r²SCAN+rVV10 gives CuZn2GaTe4 (I-42m) a shear modulus of 27 GPa and a Young's modulus of 69 GPa. DFT (LDA) gives the Ag-Al compound Ag3Al4 (R-3m) a shear modulus of 42 GPa and a Young's modulus of 112 GPa. r²SCAN+U gives gaspéite (NiCO3) a density of 4.38 g/cm³ and an energy above competing phases of -135 meV/atom. When it is measured, the density is 4.3886 g/cm³ (calcite type, 299 K, X-ray). DFT-r2SCAN gives CaMn2O4 marokite a largest atomic moment of 3.18 μB, a magnetisation of 0.00 T and a lead of parallel spins over the best other order of -61 meV per magnetic atom. Measurements on CaMn2O4 (Pbcm) find an ordered moment of 3.6 μB (orthorhombic, for Mn, 4.2 K). r²SCANh gives La4Bi2O9 (P1) a static dielectric constant of 17.8. DFT-HSE06 gives Al2GeSe (I-42d) a complexity factor of the electrons in HSE06 of 1.8, an electron mass in HSE06, in the lightest direction of 0.34 mₑ, an electron mass in HSE06, in the heaviest direction of 0.45 mₑ, a least vertical distance from the electrons' band to the next, near its edge, in HSE06 of 0.00 eV, an assured complexity factor of the electrons in HSE06 of 1.8 and an assured density-of-states mass of the electrons in HSE06 of 0.59 mₑ. r²SCANh gives Ba8In8O19 (barium indium oxide) (Cm) a density of 6.39 g/cm³ and an energy above competing phases of 15 meV/atom. r²SCAN+rVV10 predicts that TiTa6Mo5 (P4/mmm) has a width of the hyperbolic range of photon energy of 0.00 eV, a chroma C* of 2, a lightness L* of 79, a redness a* of 0.00, a yellowness b* of 2 and a least plasma energy over polarisations of 5.14 eV. r²SCAN+rVV10 predicts that the (011) facet of TiAsTe (Immm) has a work function of 4.99 eV. DFT-r2SCAN gives the Sc-Mg compound ScMg8 (I4/mmm) a formation energy of -0.01 eV per atom. DFT-r2SCAN gives the (10-2) surface of LiLa2SbO6 (P21/c) a surface energy of 1.05 J/m². DFT-r2SCAN gives FeGaAl (Pmmm) a bulk modulus of 110 GPa. Boltzmann equation in r²SCAN, with Ca's mass set to 207.2 predicts that CaPbTe2 (calcium lead telluride) (R-3m) (temperature: 300, mass of: Ca, mass: 207.2) has a share of the lattice thermal conductivity that is tunnelling between modes at 300 K by the Boltzmann equation in r2SCAN, with one element's mass changed of 6.36 %, a share of the heat-carrying phonons' scattering that is by four-phonon collisions at 300 K by the Boltzmann equation in r2SCAN, with one element's mass changed of 15.0 %, a free path beyond which half of the heat is carried at 300 K by the Boltzmann equation in r2SCAN, with one element's mass changed of 14.2 nm, a lattice thermal conductivity along a at 300 K by the Boltzmann equation in r2SCAN, with one element's mass changed of 1.73 W/(m K), a lattice thermal conductivity along b at 300 K by the Boltzmann equation in r2SCAN, with one element's mass changed of 1.73 W/(m K) and a lattice thermal conductivity along c at 300 K by the Boltzmann equation in r2SCAN, with one element's mass changed of 1.85 W/(m K). DFT-r2SCAN gives Cs2Rb4O (I4/mmm) a least plasma energy over polarisations of 1.50 eV, a ratio of the second-greatest to the greatest of the three principal plasma energies of 1, a share of sunlight that a flat surface absorbs of 51 %, a transmittance of daylight through a film 10 nm thick of 91 %, a plasmonic quality −ε1/ε2 at 633 nm of 0.87 and a reflectance at 633 nm of 45 %. G0W0@r²SCAN gives Zr2NiSi (zirconium nickel silicide) (P21/m) a lifetime of electrons at 2 eV by G0W0 of 4.9 fs, an inelastic mean free path of electrons at 2 eV by G0W0 of 1.9 nm, an inelastic mean free path of electrons at 5 eV by G0W0 of 0.5 nm, a lifetime of holes at 2 eV by G0W0 of 4.1 fs and an inelastic mean free path of holes at 2 eV by G0W0 of 0.5 nm. DFT-r2SCAN predicts that V4AlSiC2 (P-6m2) has a density of 5.10 g/cm³, an energy above competing phases of 28 meV/atom, a cohesive energy of 5.86 eV/atom and a states at Fermi level of 0.45 per eV per atom. DFT-r2SCAN gives La2Al2Sn3 (C2/m) a share of the positive part of the expansion at 300 K that modes with a negative Grüneisen parameter cancel, by r2SCAN of 1 % and a mean linear thermal expansion at 300 K in the full quasi-harmonic approximation by r2SCAN of 13.4 10⁻⁶/K. DFT-r2SCAN predicts that the (101) facet of inverse spinel Zn2SnO4 (Imma) has an ionization energy of 5.13 eV. When Zn2SnO4 (Fd-3m) is measured, the ionisation energy is 7.94 eV. DFT-HSE06 gives AgMg2InS4 (silver magnesium indium sulfide) (Cm) a calculated least direct gap of 1.74 eV, a density of 3.50 g/cm³ and an energy above competing phases of 32 meV/atom. DFT-r2SCAN predicts that RbSm3F10 (rubidium samarium fluoride) (Fm-3m) (remark: 4f moments left out) has a magnetic moment of 0.00 μB per atom. r²SCAN+rVV10 predicts that SrAl2O4 (strontium aluminum oxide) (C2) has a formation energy of -3.36 eV per atom. Experimentally, SrAl2O4 (P21) has a formation enthalpy of -2338.9 kJ/mol (298 K). r²SCAN with the coupling to phonons predicts that TmRuZn (Pnma) has a Sommerfeld coefficient γ in r2SCAN of 4.56 mJ/(mol K²). harmonic phonons in HSE06 (as a correction to r²SCAN's) gives BaGa2B2O7 (Cmcm) a root-mean-square displacement of O along one axis at 298 K by HSE06 of 0.100 Å and a mean frequency of O's phonons by HSE06 of 504 cm⁻¹. DFT-r2SCAN predicts that Gd2HgO4 (gadolinium mercury oxide) (P-3m1) has a density of 8.31 g/cm³, an energy above competing phases of -38 meV/atom and a cohesive energy of 5.65 eV/atom. r²SCAN+rVV10 predicts that the K-Zn-Bi compound K6ZnBi5 (Pmmn) has a bulk modulus of 16 GPa. DFT-r2SCAN gives the Ti-Mo-Ru compound TiMo6Ru (P4/mmm) a formation energy of 0.02 eV per atom. r²SCAN+rVV10 predicts that the (110) surface of Al2TeSe4 (I4/m) has a surface energy of 0.37 J/m². r²SCAN+rVV10 predicts that LuCuAsO (P4/nmm) has a formation energy of -1.87 eV per atom. DFT-HSE06 gives olivine-type Mg2SiSe4 a calculated band gap of 3.07 eV. DFT-r2SCAN predicts that PbZrO4 (lead zirconium oxide) (I41/a) has an electronic permittivity by r2SCAN of 6.04. DFT-r2SCAN predicts that Na3NiO3 (sodium nickel oxide) (P-1) has a magnetic moment of 0.00 μB per atom. Boltzmann equation in r²SCAN predicts that GaAl2N3 (gallium aluminum nitride) (Cm) has a share of the lattice thermal conductivity that is tunnelling between modes at 300 K by the Boltzmann equation in r2SCAN of 0.00 %, a ratio of the best direction's lattice thermal conductivity to the worst's at 300 K by the Boltzmann equation in r2SCAN of 1.47, a lattice thermal conductivity in its worst direction at 300 K by the Boltzmann equation in r2SCAN of 105.80 W/(m K), a mean width of the phonons, as a share of their frequency, in r2SCAN at 300 K of 0.3 % and a mean lattice thermal conductivity in r2SCAN at 300 K of 129.2 W/(m K).